| Formula | Space group | Method | Result |
|---|---|---|---|
| Ac1 Ba1 Sn2 | Fm-3m, #225 | r²SCAN+rVV10 | formation enthalpy -0.7 eV per atom |
| Rh1 Sb3 V2 | R-3c, #167 | r²SCAN | net spin moment 0.8 μB per atom |
| Cs2VI2Cl3 | Cmmm | r²SCAN+U+rVV10 | V/N 35 Å³ per atom |
| Cs1 K1 O14 Si4 Ta2 | Amm2, #38 | r²SCAN | V/N 15 Å³ per atom |